| compound | space group | method | volume [Å³/atom] |
|---|---|---|---|
| ScZrSnC | P63mc | MACE-MPA-0 (machine-learned potential) | 18.0 |
| ordered YTa₀.₅Nb₀.₅Si | P4̄m2, #115 | r2SCAN+D3(BJ)-ATM | 20.5 |